Compound & Space group & Case & Theory & Remark & Substitution energy [eV] \\
\hline
Al$_6$Mn & Cmcm & indium on the aluminum site (In$_\text{Al}$) (site 1 of 3), 1 of 24 replaced & HSE06 hybrid DFT & - & 0.98 \\
CHfN$_2$Nb$_3$ & C2 & molybdenum on the niobium site (Mo$_\text{Nb}$) (site 3 of 3), 1 of 15 replaced & HSE06 hybrid DFT & - & 1.13 \\
Ni$_2$ScZn$_{10}$ & P$\bar{1}$ & silver on the nickel site (Ag$_\text{Ni}$), 1 of 4 replaced & HSE06 hybrid DFT & - & 0.83 \\
tetragonal LaO$_4$V & - & gold on the vanadium site (Au$_\text{V}$), 1 of 6 replaced & HSE06 hybrid DFT & - & 13.52 \\
Al$_2$GaIn$_3$Sb$_6$ & P2 & zinc on the aluminum site (Zn$_\text{Al}$), 1 of 4 replaced & HSE06 hybrid DFT & doubtful: it includes the strain energy of another functional's geometry & 0.74 \\
ClInK$_6$Te$_4$ & P6$_3$mc & iodine on the tellurium site (I$_\text{Te}$) (4-fold site), 1 of 8 replaced & MS0 & doubtful: it includes the strain energy of another functional's geometry & 0.29 \\
Mn$_4$NbTi$_3$ & Pmmm & vanadium on the titanium site (14-fold site), 1 of 12 replaced & OFR2 & doubtful: it includes the strain energy of another functional's geometry & -0.08 \\
B1 AlN & - & silver on the aluminum site (Ag$_\text{Al}$), 1 of 27 replaced & DFT-LDA & doubtful: it includes the strain energy of another functional's geometry & 8.25 \\
HfTa2Pt2S10 & P-1 & As substituting for S (next to 1 Hf and 2 Ta), 1 in 20 & MACE-MPA-0 (machine-learned potential) & doubtful: it includes the strain energy of another functional's geometry & 1.55 \\
NiAs-type AlAs & P63/mmc & Hf substituting for Al, 1 in 18 & r2SCAN+SOC & doubtful: it includes the strain energy of another functional's geometry & -1.48 \\
Mg6ZnAl & P-6m2 & Ge substituting for Al, 1 in 6 & optPBE-vdW & doubtful: it includes the strain energy of another functional's geometry & -0.26 \\
Pd$_4$Zr$_3$ & R$\bar{3}$ & lithium on the palladium site (Li$_\text{Pd}$) (site 2 of 3), 1 of 16 replaced & r2SCAN meta-GGA & - & 1.11 \\
Hf$_2$S$_4$Se$_2$Zr & - & vanadium on the zirconium site in a sheet, 1 of 4 replaced & r2SCAN meta-GGA & - & 2.91 \\
Al$_6$Ga$_2$Sr & P4/mmm & silicon on the aluminum site (Si$_\text{Al}$) (site 2 of 3), 1 of 24 replaced & MS0 & doubtful: it includes the strain energy of another functional's geometry & 0.88 \\
AgAlZr$_2$ & P4/mmm & zinc on the aluminum site (Zn$_\text{Al}$), 1 of 8 replaced & PET-MAD-S 1.6 (machine-learned potential) & - & 0.47 \\
MgMoN$_2$ & P6$_3$/mmc & lutetium on the magnesium site (Lu$_\text{Mg}$), 1 of 8 replaced & HSE06 hybrid DFT & - & 0.55 \\
Ge$_3$HfO$_8$ & C2/m & gallium on the germanium site (Ga$_\text{Ge}$) (site 2 of 2), 1 of 9 replaced & r2SCAN meta-GGA & - & 1.13 \\
Al$_3$Ga$_2$PtSc$_3$ & P$\bar{6}$2m & zirconium on the scandium site (Zr$_\text{Sc}$), 1 of 9 replaced & MS1 & doubtful: it includes the strain energy of another functional's geometry & 0.15 \\
Ru$_2$TaTi & Cmmm & hafnium on the titanium site (Hf$_\text{Ti}$) (site 2 of 2), 1 of 6 replaced & DFT-LDA & doubtful: it includes the strain energy of another functional's geometry & 0.14 \\
In5Ga2P5As2 & Imm2 & Te substituting for As (next to 4 In), 1 in 4 & r2SCAN-L & doubtful: it includes the strain energy of another functional's geometry & 0.93 \\
AlHf$_3$N$_2$ & P6$_3$/mmc & germanium on the aluminum site (Ge$_\text{Al}$), 1 of 8 replaced & r2SCAN meta-GGA & - & -0.20 \\
Ag$_2$BaCaZn$_2$ & C2/m & strontium on the calcium site (Sr$_\text{Ca}$), 1 of 4 replaced & GGA-PBEsol & doubtful: it relaxed to a cell whose proportions differ from the given one's by over 8% & 0.34 \\
Al$_8$Hf$_3$Ti & R3m & niobium on the hafnium site (Nb$_\text{Hf}$) (next to 12 Al, 1 Hf and 3 Ti), 1 of 12 replaced & PET-OMat-S (machine-learned potential) & - & 0.50 \\
Ge$_3$Ir$_2$Ti$_3$ & P$\bar{6}$2m & silicon on the germanium site (Si$_\text{Ge}$), 1 of 9 replaced & r2SCAN meta-GGA & - & -0.22 \\
Ge$_2$SSe & P3m1 & arsenic on the selenium site (As$_\text{Se}$), 1 of 9 replaced & DFT-LDA & doubtful: it includes the strain energy of another functional's geometry & 0.48 \\
Mn5Si3-type Nb$_5$Si$_3$ & - & lead on the silicon site (Pb$_\text{Si}$), 1 of 12 replaced & HSE06 hybrid DFT & doubtful: it includes the strain energy of another functional's geometry & 2.82 \\
Si3Ge2Sn & Cm & Bi substituting for Sn (next to 4 Ge), 1 in 6 & MS-PBEl & doubtful: it includes the strain energy of another functional's geometry & 0.98 \\
H$_2$Sr$_2$Te & I4/mmm & selenium on the tellurium site (Se$_\text{Te}$), 1 of 9 replaced & HSE06 hybrid DFT & doubtful: it includes the strain energy of another functional's geometry & -0.27 \\
Ag$_2$PdSn & P$\bar{6}$m2 & indium on the palladium site (In$_\text{Pd}$), 1 of 9 replaced & DFT-LDA & doubtful: it includes the strain energy of another functional's geometry & -1.38 \\
Al$_4$InP$_5$ & Cm & silicon on the indium site (Si$_\text{In}$), 1 of 5 replaced & SevenNet-l3i5+D3(BJ) (machine-learned potential) & - & -0.13 \\
Al$_3$C$_3$Y & P6$_3$/mmc & tin on the aluminum site (Sn$_\text{Al}$) (3-fold site), 1 of 18 replaced & DFT-LDA & doubtful: it includes the strain energy of another functional's geometry & 2.59 \\
AlSb & - & lead on the aluminum site (Pb$_\text{Al}$), 1 of 27 replaced & mBEEF & doubtful: it includes the strain energy of another functional's geometry & 1.39 \\